Computed values

When NaOsTeO<sub>6</sub> [P312] is calculated with r2SCAN, the in-plane (ab) electron effective mass is 1.2 m_0. We ran r2SCAN+U+rVV10 on Fr3MnBr5 [I4/mcm] and found that its electron DOS effective mass is 0.20 m_0, its N<sub>c</sub> at 300 K is 2.3e+18 cm⁻³, its energy distance to the next-lowest conduction band with the same spin orientation is 1.65 eV, its energy separation to the opposite-spin conduction band minimum is 0.29 eV, its valence-band hole effective mass is 3.4 m_0 and its density of states effective mass of holes is 4.3 m_0. When NaSmP4O12 [P21/c] is calculated with r2SCAN (remark: 4f levels left out), the calculated lowest direct bandgap is 6.53 eV. We ran r2SCAN on K3Sr(BO3)2 [P-3m1] and found that its mean atomic spin moment of oxygen including its induced spin density is 0.17 μ_B. When TlCuPu2S4 [Cmcm] is calculated with r2SCAN, the magnetization M is 0.0 μB/atom. When Zr2Mn3Ru [P63/mmc] is calculated with r2SCAN, the ΔE<sub>f</sub> is -0.3 eV/atom. When In<sub>4</sub>Ga<sub>5</sub>Sn<sub>2</sub> [P2/m] is calculated with r2SCAN, the gallium 4p occupation number per atom is 2.0, the centroid of the occupied Ga 4p PDOS (E<sub>F</sub> = 0) is -3.85 eV, the tin 5s occupation number per atom is 1.5, the centroid of the occupied Sn 5s PDOS (E<sub>F</sub> = 0) is -6.62 eV, the tin 5p occupation number per atom is 2.3 and the centroid of the occupied Sn 5p PDOS (E<sub>F</sub> = 0) is -3.07 eV. We ran r2SCAN+rVV10 on BaSn<sub>2</sub>Cl<sub>6</sub> [C2/m] and found that its NN Sn–Cl separation is 2.53 angstrom and its NN Ba–Cl separation is 3.15 angstrom. When La<sub>5</sub>Ag<sub>2</sub> [C2/c] is calculated with r2SCAN, the mean Bader basin volume V<sub>Bader</sub> of La is 32.0 Å³ and the mean Bader basin volume V<sub>Bader</sub> of Ag is 35.9 Å³. When PuIn [P4/mmm] is calculated with r2SCAN, the unscreened Drude plasma energy is 2.35 eV, the lowest unscreened intraband plasma energy over electric-field directions is 1.67 eV, the lowest plasmon frequency is 12.36 eV, the plasmonic quality factor −ε<sub>1</sub>/ε<sub>2</sub> at 633 nm is 0.12, the solar absorptance α<sub>s</sub> (opaque) is 39 % and the luminous transmittance of a 10 nm thick film is 22 %. We ran r2SCAN+rVV10 on WMo<sub>3</sub>Te<sub>2</sub>Se<sub>2</sub>S<sub>4</sub> [P3m1] and found that its threshold photon energy ħω_ib for interband absorption is 0.98 eV, its solar absorptance α<sub>s</sub> (opaque) is 60 %, its luminous transmittance of a 10 nm thick film is 31 %, its width of the hyperbolic frequency range is 0.00 eV and its interband ε<sub>2</sub> averaged over 800–2500 nm is 1.8. When monoclinic CH3CoNa3O7P2 [P21/m] is calculated with r2SCAN+rVV10, the rate of change of the band gap with pressure is -16.2 meV/GPa, the calculated dE_g/d ln V is 0.72 eV, the calculated volume deformation potential of the minimum direct band gap is 0.58 eV, the d(log moment)/d(log volume) is 0.03 and the modulus of hydrostatic compression is 44.9 GPa. When Mg<sub>4</sub>Pd<sub>4</sub>Pt<sub>5</sub> [I4/m] is calculated with r2SCAN, the L* value is 84, the CIELAB red-green coordinate a* is 0.00, the b* is 4 and the chroma C* is 4. When InSe (γ, R3m) is measured, the electron mass is 0.141 m_e (in the basal plane, cyclotron resonance). When InSe [C2/m] is calculated with r2SCAN+rVV10, the electron effective mass m* along a direction tilted 3° from the reciprocal axis a* is 0.16 m_0, the b-axis electron effective mass is 0.21 m_0 and the electron effective mass along a direction 3° from [001] is 0.68 m_0. We ran r2SCAN on Ti<sub>5</sub>P<sub>2</sub> [C2/c] and found that its density of states at the Fermi level is 0.75 per eV per atom. When C<sub>14</sub>H<sub>12</sub>N<sub>2</sub>O<sub>8</sub> [P-1] is calculated with r2SCAN+rVV10, the ratio of bulk modulus to shear modulus is 2.27, the longitudinal acoustic velocity is 5.03 km s⁻¹, the transverse acoustic velocity is 2.65 km s⁻¹, the mean acoustic wave velocity is 2.96 km s⁻¹, the Debye temperature is 428 K and the minimum phonon thermal conductivity is 1.4 W/mK.